Calculated properties

PET-OMAD-S+D3(BJ) (machine-learned potential) predicts that BiSbSTe2 (Cm) has a ΔH_f of -0.23 eV per atom.
GGA-PBEsol gives HAlSeO5 (C2/c) a calculated bandgap energy of 2.82 eV.
r²SCAN+SOC gives zinc on the gallium site (ZnGa) in LaPd4Ga (Cmmm) (1 out of 6) a DOS near E_F (about ±0.4 eV) of 0.325 states/eV per atom.
r²SCAN+SOC gives neutral nitrogen at an interstitial site (N_i) in RhPd4 (R-3m) (Pd-rich environment, 35 atoms per supercell) (remark: doubtful: it includes the strain energy of another functional's geometry) an energy of formation of 1.05 eV.
HSEsol gives the (010) face of MoNiP (Pnma) (t_film = 10.9 Å) a DOS near E_F (about ±0.2 eV) of 0.328 states/eV per atom.
HSEsol gives the (010) face of Ni2Si (Pmmn) (t_film = 7.5 Å) (remark: doubtful: it includes the strain energy of another functional's geometry) a surface energy of 2.34 J/m^2.
r²SCAN predicts that the (11-20) face of CsNaCd2Sb2 (P-3m1) (t_film = 12.1 Å) has an IP of 3.73 eV.
rVV10 gives a sheet of V2MoSe6 (C2/m) (2L) a cleavage energy of 0.49 J/m^2.
r²SCAN predicts that La3CBi (Pm-3m) has a cell length a of 5.225 Å, a density ρ of 7.422 g/cc, an avg. NN distance r_NN of 2.829 Å and a mean nearest-neighbour (NN) distance of bismuth for a coordination number of 12 of 3.695 Å.
r²SCAN predicts that Hg3S2F2 (I213) has a calculated largest eigenvalue gap in the neighborhood of the Fermi level of 2.424 eV and a calculated occupied-unoccupied gap of 2.424 eV.
r²SCAN predicts that the (10-10) face of La3Pt2CuIn3 (P-62m) (t_film = 6.7 Å) has a calculated bandgap energy of 0.00 eV.
GW (G0W0@HSE06) predicts that HfS3 (P21/m) has a calculated largest eigenvalue gap in the neighborhood of the Fermi level of 2.269 eV and a calculated occupied-unoccupied gap of 2.269 eV. Experimentally, it has an optical gap of 2.8 eV (ZrSe3 type, optical absorption).
DFT-LDA predicts that the (010) face of AgHg2InS4 (Cm) (t_film = 4.1 Å) has an EA of 4.07 eV.
r²SCAN gives a neutral vacant silicon site (VSi) (site 4 of 4) in TiSi4C5 (Cm) (30-atom supercell) a M_tot per cell of 2 μ_B and a highest spin moment of any atom of 0.316 μ_B.
DFT-LDA gives the (11-20) surface of BaPdZnAl (R3m) (10.9 Å film) a work function φ of 2.99 eV.
N12 gives vanadium on the molybdenum site (site 1 of 3) in Mo3SnS7Te (P3m1) (1 out of 9) a DOS near E_F (about ±0.4 eV) of 0.167 states/eV per atom.
DFT-LDA gives Sc8Ni6InSn (P2/m) (remark: doubtful: it includes the strain energy of another functional's geometry) a ΔH_f of -0.49 eV per atom.
GGA-PBEsol predicts that lead on the bismuth site (PbBi) in Ti6PdBi (Pm-3) (1 out of 4) has a DOS near E_F (about ±0.4 eV) of 1.119 states/eV per atom.
DFT-LDA predicts that Ru4Al7Sb (P1) (middle pair) (remark: doubtful: it includes the strain energy of another functional's geometry) has an E_int of the pair (< 0 for attraction) of -0.595 eV.
PBEsol+DMFT gives NbVS4 (C2/m) a calculated bandgap energy of 0.00 eV.
HSE gives the (110) face of Pd7Al3 (C2/m) (t_film = 3.9 Å) (remark: doubtful) a DOS near E_F (about ±0.2 eV) of 0.291 states/eV per atom.
rVV10 gives Fe6GaAl (P4/mmm) (remark: doubtful: it includes the strain energy of another functional's geometry) a ΔH_f of -0.15 eV per atom.
r²SCAN+SOC gives the (11-20) face of BaSbAs (P3m1) (t_film = 7.2 Å) a DOS near E_F (about ±0.2 eV) of 0.433 states/eV per atom.
r²SCAN gives tellurium on the selenium site (TeSe) in a sheet of Th2S2SeH2 (1 out of 4) a cell length a of 4.048 Å, a thickness excluding van der Waals radii of 7.397 Å, a mean distance between the dopant and its 12 nearest neighbours of 3.143 Å and a relative change in area per atom of 0.747 %.
rev-vdW-DF2 gives Mg4Rh3Ni (R-3m) a DOS near E_F (about ±0.4 eV) of 0.694 states/eV per atom.
OFR2 gives the (10-11) surface of RuIr2Si2 (P-3m1) (11.4 Å film) a work function φ of 4.79 eV.
SCAN+rVV10 predicts that iron on the zirconium site (FeZr) in ZrS (P4/nmm) (1 out of 16) (remark: doubtful: it includes the strain energy of another functional's geometry) has a ΔE_sub of 2.00 eV.
r²SCAN predicts that neutral lithium at an interstitial site (Li_i) in YUO4 (I41/amd) (24-atom supercell) has a M_tot per cell of 5 μ_B and a highest spin moment of any atom of 1.400 μ_B.
PET-OMat-S (machine-learned potential) gives the (010) face of Ag3Al5 (Cm) (t_film = 4.4 Å) a surface energy of 0.85 J/m^2.
r²SCAN gives cadmium on the zinc site (CdZn) in ScCo2ZnGe2 (P-3m1) (1 out of 6) a ΔE_sub of 1.37 eV.
HSE predicts that tin on the bismuth site (SnBi) in InBi (P4/nmm) (1 out of 16) has a ΔE_sub of 0.39 eV.
DFT-LDA gives Ta2Mo2CN (P-3m1) a DOS near E_F (about ±0.2 eV) of 0.545 states/eV per atom.